compound & space group & case & functional & remark & result \\
\hline
CH2CCH2 adsorbed on Al/Cu-terminated η2-CuAl(001) (axes b < c < a) & - & - & rev-vdW-DF2 & - & zero-point energy change on adsorption 0.07 eV; net Bader charge on the adsorbate -1.51 e; work function change on adsorption (one adsorbate per 1.23 nm²) -0.01 eV; highest harmonic wavenumber of the adsorbate 3008 cm-1 \\
interstitial Cl near the interface of amorphous HfO2 on amorphous InGaZn4O7 & - & 3.2 Å into the amorphous InGaZn4O7 from interface 2, bonded to 3 Hf + 1 In + 1 Zn at charge +3, bonded to 2 Zn at charge -1 & TASK & one site in one model; includes a wider rearrangement of the stack; involves a charge at which the stack's own anions bond to each other; not converged with the cell's size; its depth differs with its charge; the same calculation in HSE06 missed its lab check & effective correlation energy U (charge +2) 0.31 eV; effective correlation energy U (charge +1) 0.80 eV \\
RuOF4 adsorbed on Ru(0001) precovered with 5.9 CH3 per nm² & - & 1.02 nm² cell & rev-vdW-DF2 & this method missed its lab check on clean surfaces & adsorption energy (negative if bound) -4.34 eV; change in adsorption energy from the clean surface (positive if weaker) 0.27 eV \\
HZO & Pc, No. 7 & nearest-neighbor F_O–Sc_Hf pair, polar orthorhombic phase, Hf and Zr in alternate (001) planes, charge -1, spin 1/2, on the O site with 2 Hf and 1 Zr at a mean 2.11 Å, about C1 symmetry, nucleus: O with 2 Hf at 2.13 to 2.27 Å and 2 Zr at 2.14 to 2.17 Å, 2.17 Å from the atom with the most spin & DD-PBE0 on HSE06 geometries & - & isotropic ¹⁷O hyperfine coupling a -6.13 MHz; axial ¹⁷O hyperfine coupling b (A∥ = a + 2b) -5.34 MHz; quadrupole coupling eQVzz/h of ¹⁷O 1.19 MHz; net spin on the atom (in its Voronoi cell) 0.068 electrons \\
zero-bias junction of w-Zn0.67Mg0.33O(0001) with Al-terminated NiAl(001) on both sides & - & 8 cation monolayers (ML), ordered zigzag-chain arrangement of the rarer cation, CsCl-type NiAl lattice-matched to the film by strain, one domain & LDA on r2SCAN+rVV10 geometries & the same calculation in r2SCAN+rVV10 missed its lab check; an interface reacted; sensitive to the k-mesh; carriers spilled into the film in r2SCAN+rVV10, so barriers and fields reflect a pinned band edge, not the interface; includes any change in the interface's bonding & change in the electron barrier on polarization switching (pointing away from the electrode minus toward it) -0.30 eV \\
an α-In2Se3-type monolayer of GaInSSe2 (Se-Ga-S-In-Se from the bottom) & - & the polar form is the one with its fourfold metal below, in a form with the polarity reversed, on its own relaxed lattice & DFT (LDA) & not checked against measurements & energy relative to the polar form 475.75 meV per 5-atom cell \\
luzonite Ga3AlAs4 & - & N_i center, ordered phase of the alloy & r2SCAN with HSE06 band edges & a lower state may be missing & zero phonon line (electron capture at charge 0) 0.89 eV; relaxation energy (electron capture at charge 0) 0.53 eV; mean phonon energy (electron capture at charge 0) 28 meV; lower bound on the Huang Rhys factor (electron capture at charge 0) 18.9; classical barrier to nonradiative capture (electron capture at charge 0) 0.06 eV \\
α-cristobalite SiO2(101) surface with 4.9 single silanols/nm² & - & etch step (*NH)SiF(CH3)2 + HF(g) + NH3(g) → *NH2 + NH3(g) + SiF2(CH3)2(g) (HF breaking the last Si-N back bond, with NH3 as the proton's relay), simulation box with 1.63 nm² in-plane area & transition-state theory on HSE06-D3(BJ)//r2SCAN+rVV10 with a CCSD(T) cluster correction & r2SCAN+rVV10 missed its lab check on barriers; a higher saddle may lie on the way; a proton is already shared or passed in the adsorbed state; the products lie above the transition state; this method's largest rise lies between other states & log10 of the rate constant of crossing the barrier in s⁻¹ (from the adsorbed state, 25 °C) 3.8; log10 of the rate constant of crossing the barrier in s⁻¹ (from the adsorbed state, 250 °C) 8.1; log10 of the rate constant of crossing the barrier in s⁻¹ (from the adsorbed state, 600 °C) 10.4 \\
zinc blende ZnSe & - & N_Se center, q = -1, defect density 1×10²⁰ cm⁻³, without phonon-carrier scattering & HSE06 (partly with r2SCAN force constants) + T-matrix and Boltzmann transport & the same calculation in r2SCAN missed its lab check on dopants that give free carriers; the defect's scattering is probably a little low & lattice thermal conductivity at 300 K (with only the defect's force-constant change) 14.2 W/(m K) \\
O_i point defect near the interface of a-HfO2 on a-In3GaZn2O8 & - & in a-In3GaZn2O8 0.5 Å from interface 2, nearest neighbours 1 Hf + 1 O + 2 Zn when q = 0, 2 Hf + 1 Zn when q = -2 & DFT-HSE06 & one site in one model; the glass itself may hold the carrier; includes a wider rearrangement of the stack; the defect moves or rebonds away from this site; this method missed its lab check & transition level above valence band of amorphous In3GaZn2O8 (0/-2) 1.64 eV; transition level below conduction band of amorphous In3GaZn2O8 (0/-2) 0.63 eV; transition level above valence band of amorphous HfO2 (0/-2) 1.62 eV; transition level below conduction band of amorphous HfO2 (0/-2) 3.93 eV \\
hexagonal boron nitride & - & nearest-neighbor Al_B–C_B pair, at the measured lattice, charge +1, C1 symmetry, atom: the defect's C, with 3 N as neighbours & DFT-r2SCAN & - & on-site force constant (stiffest axis, with all other atoms held) 69.8 eV/Å²; on-site force constant (middle axis, with all other atoms held) 59.9 eV/Å²; on-site force constant (softest axis, with all other atoms held) 21.3 eV/Å² \\
Ga-Zn-O in the amorphous phase (Ga:Zn at. ratio 5:1) & - & O atom (of a hydroxyl; neighbours Ga at 1.92 Å (which has 4 O), Ga at 1.95 Å (5 O); H at 0.993 Å; 0.99 Å from the defect) at interstitial H (charge +1; as a hydroxyl; nearest metals Ga at 2.3 Å, Ga at 2.4 Å, Ga at 2.7 Å, Ga at 2.9 Å and Ga at 3.0 Å), convolved with a 1 eV broadening function, energies calibrated on the observed peak of ZnO & r2SCAN with half a core hole & not checked against measurements; a learned potential made the glass & peak cross-section of the O K-edge absorption (1st of 3 peaks) 0.72 Mb; peak cross-section of the O K-edge absorption (2nd of 3 peaks) 1.48 Mb; peak cross-section of the O K-edge absorption (3rd of 3 peaks) 1.23 Mb \\
reaction Ir(C2H4)2(Cp)* → Ir(C2H4)(Cp)* + C2H4* on Ir(211) & - & - & RPBE//rev-vdW-DF2 & this method puts whole depositions too far uphill; an adsorbate's ring lies on the surface, and has nearly left its metal & reaction energy (each species adsorbed separately) -0.68 eV \\
freestanding GaN thin film with (0001) orientation and 7 cation layers derived from the wurtzite structure (P63mc) & - & 2×2 surface cell, positive face with 3 OH⁻ added, negative face with 3 H⁺ added, 1 Al replacing Ga per 35 Å² cell, located in the negative face's outermost cation layer & one-shot HSE06 on r2SCAN+rVV10 orbitals and geometries & not checked against measurements; sensitive to the arrangement of H; the k-mesh can miss a band edge & ionisation energy (polarization's positive face) 5.69 eV; ionisation energy (polarization's negative face) 4.63 eV; electron affinity (polarization's positive face) 2.61 eV; electron affinity (polarization's negative face) 1.55 eV; calculated band gap (counting any surface states) 3.08 eV \\
hafnium on the silicon site near the HfO2/silicon(001) interface & - & 1.3 Å into the Si from interface 2, the lower (001) face of Si against HfO2, at a site bonded to 4 Si & DFT-r2SCAN & one site in one model; a metastable level in HSE06; includes a wider rearrangement of the stack; not converged with the cell's size; its depth differs with its charge & transition level above valence band of Si (+2/+1) 0.74 eV \\
amorphous indium gallium zinc oxide with an atomic ratio of In:Ga:Zn = 3:2:1 & - & O atom (bonded to 1 In, 1 Ga and 1 Zn; 3.77 Å from the defect) at an O vacancy (charge +2; the missing O was bonded to 1 In, 1 Ga and 1 Zn; nearest metals Ga at 2.1 Å, Zn at 2.1 Å, In at 2.2 Å, Ga at 3.1 Å and Ga at 3.3 Å) & DFT-r2SCAN & not checked against measurements; a learned potential made the glass; without the cell's charged background, about 0.2 eV higher per unit of positive charge; with the core hole its sign may differ & initial-state O 1s binding-energy shift (relative to its element's mean in the defect-free film) 0.25 eV; initial-state O 1s binding-energy shift (relative to the same atom without the defect) -0.15 eV \\